Calculated properties

zinc-blende GaAs [F-43m], Sn on Ga's site next to interstitial H, charge 0, atom: As with 3 Ga at 2.45 Å and 1 Sn at 2.83 Å, 2.8 Å from the defect | PBEsol ΔSCF on r2SCAN geometries (remark: such values missed their lab check; one k-point can split like atoms by about 0.3 eV) | binding-energy shift of the As 3d photoemission peak from its position in the defect-free material: -0.22 eV